Simulation summary

Si-terminated fluorite NiSi2(111) / about 10 Å of melt-quenched TiN / Si-terminated fluorite NiSi2(111) junction, lowest-energy pick from 3 small samples, bottom up, close-packed rows parallel, leads twinned with respect to each other by r²SCAN (remark: this method missed its lab check; a learned potential made the glass) => rigid work of separation (at the weakest rigid cut) 2.42 J/m², relaxed work of separation (at the weakest rigid cut) 2.16 J/m², rigid work of separation (between the lower NiSi2 and the TiN) 2.72 J/m², rigid work of separation (between the TiN and the upper NiSi2) 2.96 J/m²
H-Si(111) surface with each top Si atom singly terminated, etch step (*Si)GeHCl2 + H2O(g) → *SiH + GeHCl2(OH)(g) (H2O breaking the last Ge-Si back bond), A_cell = 1.15 nm² by r²SCAN+rVV10 (remark: its k-points omit Γ, so the gap may be too wide) => lowest unoccupied level of the slab (after the step, with any gaseous product gone, relative to vacuum) -3.62 eV
gas-phase reaction GaH2Br → GaH2 + Br by a collision-limit estimate on ωB97M-V//PBE0-D3(BJ) (remark: not checked against measurements) => log10 of an upper bound on the high-pressure rate constant in s⁻¹ (200 °C) -25.4, log10 of an upper bound on the high-pressure rate constant in s⁻¹ (300 °C) -18.2, log10 of an upper bound on the high-pressure rate constant in s⁻¹ (400 °C) -13.1
Co(acac)3 adsorbed on α-cristobalite SiO2(101) with 4.9 single silanols per nm², adsorbed as the whole molecule, 0.61 per square nanometre by r²SCAN+rVV10 => shortest hydrogen bond (O-H···O, from the surface's H to the acceptor) 1.74 Å, largest change in C-O bond length on adsorption 0.018 Å, largest change in Co-O bond length on adsorption 0.017 Å, largest change in C-C bond length on adsorption -0.011 Å
an SnS-type monolayer of GeS, at +2% strain along the zigzag axis with the other axis held, uniform polarization reversal at fixed lattice by r²SCAN+rVV10 (remark: not checked against measurements) => switching barrier 568.77 meV per 4-atom cell
polar orthorhombic (Pca21) HfO2 with In on 6.25% of the cation sites and Ta on 6.25% of the cation sites, stress-free, one quasi-random Hf28In2Ta2O64 cell, uniform polarization reversal with the polar and spacer layers swapping roles by r²SCAN (remark: not checked against measurements) => switching barrier 51.8 meV per formula unit, energy of the reversed state relative to the start, with the dopants left in place 1.1 meV per formula unit, spontaneous polarization (half the charge switched along c) 51.7 μC/cm²
indium gallium oxide (amorphous, 1 In per 1 Ga), In atom (neighbours O at 2.06, 2.11, 2.12, 2.28 and 2.37 Å; nearest metal In at 3.20 Å; 2.33 Å from the defect) at an O vacancy (charge +1; the missing O was bonded to 2 In and 1 Ga; nearest metals In at 2.1 Å, In at 2.3 Å, Ga at 3.3 Å, In at 3.4 Å and In at 3.6 Å) by LAK on r²SCAN geometries (remark: not checked against measurements; a learned potential made the glass; it may ionize in a larger cell; the isotropic part lacks core polarization; this form is never the stable one in HSE06) => isotropic ¹¹⁵In hyperfine coupling 411 MHz, principal ¹¹⁵In hyperfine value (smallest in size) 403 MHz, principal ¹¹⁵In hyperfine value (middle in size) 403 MHz, principal ¹¹⁵In hyperfine value (largest in size) 428 MHz
P63mc phase of ZnO incorporating 2.6×10²¹ B atoms per cm³ in place of 6.25% of its Zn atoms, neutral dopants on a regular lattice, r2SCAN cell of the dopant-free crystal, SOC off by HSE06 on r²SCAN geometries (remark: this method missed its lab check; the mass is rough, as the band is strongly mixed) => optical effective mass of the electrons 0.633 m_e, unscreened plasma energy 2.40 eV
an isolated pair of neutral Ru and Te atoms, lowest electronic state found, head-on collision, by centre-of-mass energy by scalar-relativistic Hartree-Fock (remark: not checked against measurements) => distance of closest approach (at 1 eV) 2.134 Å, distance of closest approach (at 3 eV) 1.999 Å, distance of closest approach (at 10 eV) 1.775 Å, distance of closest approach (at 30 eV) 1.527 Å, distance of closest approach (at 100 eV) 1.239 Å, distance of closest approach (at 300 eV) 0.973 Å
4H-SiC (space group P63mc), O on C's site next to a vacancy of C, 4H polytype, charge +1, spin 1/2, on the hexagonal site of C and the quasi-cubic site of C, about Cs symmetry, nucleus: Si with 2 C at 2.02 to 2.03 Å and 3 Si at 2.35 to 2.63 Å, 2.62 Å from the atom with the most spin by PBEsol on HSE06 geometries => net spin on the atom (in its Voronoi cell) 0.114 electrons
amorphous In-Ga-Zn-O (In:Ga:Zn = 4:2:3), nearest metal to an H on metal at an O vacancy holding one H (charge +1) by HSE06 on r²SCAN geometries (remark: such values missed their lab check; a learned potential made the glass; some sites include a lasting rearrangement of the glass) => size of the quadrupole coupling C_Q of ⁶⁷Zn (mean over 4 sites where that is Zn) 21.8 MHz, size of the quadrupole coupling C_Q of ⁶⁷Zn (lowest of 4 sites where that is Zn) 17.0 MHz, size of the quadrupole coupling C_Q of ⁶⁷Zn (highest of 4 sites where that is Zn) 27.3 MHz, scatter (1σ) of the size of the quadrupole coupling C_Q of ⁶⁷Zn (over 4 sites where that is Zn) 4.9 MHz, size of the quadrupole coupling C_Q of ⁷¹Ga (mean over 7 sites where that is Ga) 21.5 MHz, size of the quadrupole coupling C_Q of ⁷¹Ga (lowest of 7 sites where that is Ga) 12.0 MHz
layered hexagonal (held flat) AlN with B on 8.33% of the cation sites, clamped to the wurtzite phase's (0001) plane at 0% biaxial strain, one quasi-random Al44B4N48 cell by PBEsol (remark: not checked against measurements) => energy relative to the wurtzite film 373.6 meV per formula unit
Al(CH₃CH(CH₂)CH₃)2* + RhCl(PF₃)₂* → Al(CH₃CH(CH₂)CH₃)2Cl* + Rh(PF₃)₂* on the Al/Rh-terminated RhAl(110) surface by harmonic transition-state theory on r²SCAN+rVV10//rev-vdW-DF2 (remark: the same calculation in rev-vdW-DF2 missed its lab check on barriers; no saddle, as the path falls straight to the products) => log10 of the forward rate constant in s⁻¹ (200 °C, per site at unit coverages) 10.5, log10 of the forward rate constant in s⁻¹ (300 °C, per site at unit coverages) 11.0, log10 of the forward rate constant in s⁻¹ (400 °C, per site at unit coverages) 11.3
clean Mo(110) surface, reaction MoO2Cl2 → MoO2Cl* + Cl* at a full inhibitor layer of trichloro(propyl)silane (bound by Si(nPr)Cl3 → SiC3H7* + 3 Cl*; 2.0 per nm²), in-plane cell area 1.54 nm², pressure of the gas 10 Pa by transition-state theory on r²SCAN+rVV10 (remark: not checked against measurements; from a constrained structure, not a true saddle; the inhibitors move aside, over an unknown barrier; the product can fall back, so it assumes a further step that takes 1 s; the top may be a constrained point on the way into the layer; with estimated vibrations) => log10 of the net rate per site in s⁻¹, ignoring competing reactions (250 °C) -0.7, log10 of the net rate per site in s⁻¹, ignoring competing reactions (400 °C) -3.7, log10 of the net rate per site in s⁻¹, ignoring competing reactions (550 °C) -5.6
an extra Mo atom in amorphous Ru70Ta30, relaxed from the largest voids, mean over sites by r²SCAN (remark: not checked against measurements; a learned potential made the glass) => solution energy (against bulk Mo) 0.29 eV
L21 YAu₂In, r²SCAN geometry by r²SCAN => product ρλ of resistivity and mean free path (constant mean free path) 11.6 ×10⁻¹⁶ Ω m²
CH₃NCH on MnP-type RhSi(011), Si-terminated, in the b < a < c axis setting by optB88-vdW//rev-vdW-DF2 (remark: the same calculation in rev-vdW-DF2 missed its lab check) => formation energy (against CH4(g), NH3(g) and H2(g)) 1.84 eV
aqueous equilibrium [WO2F(OH)2(H2O)]⁻ ⇌ [WO3F(OH)]²⁻ + H2O + H⁺ by ωB97M-V/C-PCM//B3LYP-D4 with no outer waters and a literature proton hydration energy (remark: the same calculation in ωB97M-V/SMD missed its lab check) => pKa at 25 °C 13.4
F⁻-induced Ge–O bond scission of GeH₃-OH in water, extra explicit waters: 3, etchant: 1 M, mechanism: associative by B3LYP-D4/C-PCM (remark: this method missed its lab check; rough, as its top isn't a saddle) => Gibbs energy rise at 25 °C (between the two points that set ωB97M-V's barrier) 83.6 kJ/mol
gas-phase dissociative ionization e⁻ + InMeEt → InMe⁺ + C2H5 + 2 e⁻ by ωB97M-V//ωB97X-D3(BJ) (remark: not checked against measurements) => thermochemical threshold energy at 0 K 8.30 eV
PtSi (platinum silicide) (space group Pnma), Oᵢ by RPBE + defect scattering theory (remark: not checked against measurements; the crystal distorts easily, so it may depend on the cell; may depend on the cell's size) => residual resistivity in the dilute limit (averaged over directions) 29.3 μΩ cm per at.%
gaseous B(vinyl)⁺, doublet, cation of: vinylboron by ωB97X-D3(BJ) => zero-point energy 1.164 eV, lowest harmonic wavenumber 228 cm-1, highest harmonic wavenumber 3254 cm-1
Si(001)-2×1 with H background coverage around the reaction site and one Sn surface atom at the nearest like site not bonded to that site, reaction SiH2Cl2(g) → SiH2Cl* + Cl* (dissociative adsorption) at the two atoms of one dimer (bare Si and bare Si), in-plane supercell area 2.36 nm² by HSE06-D3(BJ)//r²SCAN+rVV10 (remark: not checked against measurements) => adsorption energy before reaction (negative if bound) -0.55 eV, reaction energy (from the separated reactants to the product) -2.60 eV
baddeleyite-type hafnium oxide, V(O)–Ti(Hf) center, charge -2, spin 1, on the O site with 4 Hf at a mean 2.20 Å, about C1 symmetry, nucleus: Hf with 7 O at 2.07 to 2.26 Å, 3.39 Å from the atom with the most spin by r²SCAN on HSE06 geometries (remark: hardly checked against measurements for such a metal; the isotropic part lacks core polarization) => isotropic ¹⁷⁷Hf hyperfine coupling a 3.66 MHz, axial ¹⁷⁷Hf hyperfine coupling b (A∥ = a + 2b) -0.16 MHz
non-crystalline InGaZnO₄ formed by cooling at 270 kelvin per picosecond, Zn atom (bonded to 4 O at 1.87 to 2.10 Å), defect-free, melt-quenched sample 3 by r²SCAN with semicore states (remark: such values missed their lab check; a learned potential made the glass) => quadrupole coupling C_Q of ⁶⁷Zn 22.7 MHz
RuAl(110) at a terrace Cl density of 1.0 per nm², etch step *Al + *Cl → AlCl(g) (the Al is an adatom, and takes Cl from the terrace), 1.00 nm² slab cell by r²SCAN+rVV10 (remark: not checked against measurements; r2SCAN+rVV10's magnetism here may be an artefact) => activation barrier 0.47 eV, reverse barrier (from the adsorbed products) 0.76 eV, overall barrier (largest rise from any state to a later one, desorption included) 3.49 eV
bare TiN(100), tricarbonyl(trimethylenemethane)ruthenium adsorbed on a full inhibitor layer of butanal (bound by butanal → C4H7O* + ½ H2; 5.6 per nm²), 1.78 nm² cell by rev-vdW-DF2//r²SCAN+rVV10 (remark: not checked against measurements; its electronic state is in doubt) => molecular adsorption energy (negative if bound) -0.39 eV
the aqueous equilibrium [Zn(C4H4O6)(H2O)5] ⇌ [Zn(C4H4O6)(OH)(H2O)4]⁻ + H⁺, ligand, in any protonation state: L-tartrate by ωB97M-V/SMD//B3LYP-D4 with 12 explicit outer waters (remark: this method missed its lab check; the method's mean absolute error on like measurements is 1.6 log units) => pKa at 25 °C 12.7, standard Gibbs energy of reaction at 25 °C 72.5 kJ/mol
GaBr3 adsorbed on bare Cu(111), coverage 1.14 per nm², intact by vdW-DF2 (remark: at best metastable, as a reacted form is lower in r2SCAN+rVV10) => shortest bond from adsorbate Ga to surface Cu 2.64 Å
aqueous cleavage of the Si-O bond of SiF-O at a corner of the cage Si4O6, whose other corners bear H (a cluster model of SiO2) by water, microsolvated by 3 additional waters, in pure water, associative channel by LC-ωPBE-D3(BJ)/SMD//B3LYP-D4 (remark: this method missed its lab check; the change with temperature is unreliable) => log10 of the Eyring rate per bond in s⁻¹ (80 °C, in pure water) 6.9, log10 of the Eyring rate per bond in s⁻¹ (160 °C, in pure water) 6.6
AbA-BcB-CbC-BcB-stacked 4-layer WSe₂, stacking notation starts at the bottom, capitals mark anions by LDA (remark: not checked against measurements) => lattice constant (fixed at the lone layer's) 3.252 Å, electrostatic potential step (vacuum above minus below) -66.2 mV, out-of-plane 2D polarization (positive upward) -0.586 pC/m
wurtzite beryllium oxide (space group P6₃mc), S(O), uncharged by HSE06 => on-site force constant of S (softest direction) 26.9 eV/Å², on-site force constant of S (intermediate direction) 26.9 eV/Å², on-site force constant of S (stiffest direction) 27.0 eV/Å²